DFT results

1. cubic Y2O3 (Ia-3), Ca on Y's site next to Hf on Y's site, charge -1, spin 1/2, on the Y site with 6 O at a mean 2.28 Å and the Y site with 6 O at a mean 2.28 Å, about C1 symmetry, nucleus: Y with 6 O at 2.24 to 2.39 Å, 3.8 Å from the atom with the most spin: r2SCAN on HSE06 geometries (remark: hardly checked against measurements for such a metal; the orbital term is left out, and may be large; the isotropic part lacks core polarization) isotropic part of the ⁸⁹Y hyperfine tensor -18.9 MHz, Y-89 axial HFCC b (A∥ = a_iso + 2b) -2.77 MHz
2. (101) surface of α-cristobalite SiO2 with 4.9 Q³ silanols/nm², band of the rock of CH3 bonded to Si (mixed with the antisymmetric Si-C stretch of CH3 bonded to Si; motion of the slab's own bonds; the 3rd highest in wavenumber of 3 such; 2 modes per cell) at the reacting site before the step O-SiMe3* + SiH2Cl2 → O-SiH2Cl* + SiMe3Cl (earlier: SiMe3(NMe2) binds at O-H and loses NMe2 as HNMe2), 1.6 nm² supercell: r2SCAN+rVV10 (remark: such values missed their lab check in r2SCAN+rVV10; less sure, as it couples to atoms that were held) minimum harmonic wavenumber among the band's modes 665 cm-1, harmonic wavenumber of the highest mode in the band 694 cm-1
3. heavily doped InSb (F-43m) with 3.12% substitution of In by Ge ([Ge] = 4.5×10²⁰ cm⁻³), ordered doping with neutral centers, lattice parameters constrained to undoped r2SCAN+rVV10 values, excluding spin-orbit coupling: r²SCAN (remark: not checked against measurements) rigid-band E_F − E_CBM of the pure host at equal electron concentration 0.942 eV, density of states at the Fermi energy for a rigid-band model of the pristine host with equal electron density 2.6e+21 per eV per cm³
4. bare 4H-SiC(11-20) surface, etch step CCl4(g) → CCl3 (on 1 Si) + Cl (on 1 Si), where the CCl3 is held only through its Cl, with no bond from its C to the surface (CCl4 breaking its C-Cl bond), surface unit cell of 1.07 nm²: HSE06-D3(BJ)//r2SCAN+rVV10 (remark: not checked against measurements; a far lower form of the product probably exists) activation energy of the reverse reaction 0.45 eV
5. (benzene)(1,3-cyclohexadiene)ruthenium adsorbed on bare RuAl(110), coverage 1.00 per nm², intact: r2SCAN+rVV10 (remark: partly dissociated, with a bond stretched by over 18%; at best metastable, as a reacted form is lower in r2SCAN+rVV10) Q_Bader(adsorbate), net -1.58 e, ΔWF on adsorption -1.20 eV
6. aqueous conversion of [Ce(C6H4NO2)(H2O)7]²⁺ (capped square antiprismatic, doublet, ligand bound by 1 carboxyl O and 1 ring N) to [Ce(C6H4NO2)(H2O)8]²⁺ (capped square antiprismatic, doublet, ligand bound by 1 carboxyl O), balanced by liquid water; ligand, in any protonation state: picolinate: r2SCAN-D4/SMD//B3LYP-D4 with no outer waters (remark: not checked against measurements; Ce's f orbital was held fixed, which can move it by several kJ/mol) ΔG°(25 °C) 5.8 kJ mol⁻¹
7. magnesia, N_{O}-Ga_{Mg} pair, ground-state configuration in each charge state: DD-r2SCAN (remark: the supercell may bias an open shell's anisotropy; not checked against measurements) lowest eigenvalue of the elastic dipole tensor in charge state +1, with the Fermi level at the VBM (positive for lattice expansion) -0.5 eV, intermediate principal value of the force dipole tensor (elastic dipole, positive for dilation of the crystal) in the +1 charge state, E_F at the valence band top 1.4 eV, largest principal value of the elastic dipole tensor in charge state +1 with the Fermi level at the VBM (positive for lattice expansion) 6.1 eV
8. titanium disilicide (Cmcm, no. 63), vanadium incorporated on the titanium sublattice: r²SCAN (remark: not checked against measurements) solution energy of V relative to bulk V and bulk Ti 0.92 eV
9. shorted metal-ferroelectric-metal structure of Pca2_1 ZrO2(001) with Cu(111) as top and bottom electrodes, 8 cation layers thick, fcc Cu strained to match the film, abrupt interfaces, single domain, polarization referenced to cubic fluorite: RPBE on r2SCAN+rVV10 geometries (remark: the same calculation in r2SCAN+rVV10 missed its lab check; includes any change in the interface's bonding) n-type Schottky barrier for P away from the electrode relative to P toward it -0.68 eV
10. the reaction Rh(CH2CHCH2)3* → Rh(CH2CHCH2)2(CH2CHCH)* + H* on Rh(111) precovered with 5.1 O per nm², 1.57 nm² cell: r2SCAN+rVV10//rev-vdW-DF2 (remark: the same calculation in rev-vdW-DF2 missed its lab check on clean surfaces' barriers; an adsorbed state may be short-lived; the slab's lower magnetic state isn't used) E_a from the adsorbed reactant 0.76 eV
11. tetragonal STO, Tc_{Ti}, charge +1, spin 1, about C1 symmetry, nucleus: O with 1 Tc at 1.97 Å, 1 Ti at 1.99 Å and 2 Sr at 2.69 to 2.70 Å, 1.97 Å from the atom with the most spin: r2SCAN on HSE06 geometries (remark: some of the distortion may be the host's own) electric quadrupole interaction constant eQV_zz/h of O-17 -3.29 MHz, site spin magnetisation (Voronoi-cell integration) 0.113 electrons
12. SiH2OC(CF3)(CHC(CF3)(O)) adsorbate on Ir(100): r2SCAN+rVV10//rev-vdW-DF2 (remark: the same calculation in rev-vdW-DF2 missed its lab check) formation energy, gas references H2O, CH4, SiH4, HF and H2 6.14 eV